Computed values

[GGA-PBEsol] Ga4YInAl4N10 (space group #6): energy of mixing from Ga2InAl2N5 and Ga2YAl2N5 in the R3m structure = -16.85 meV/atom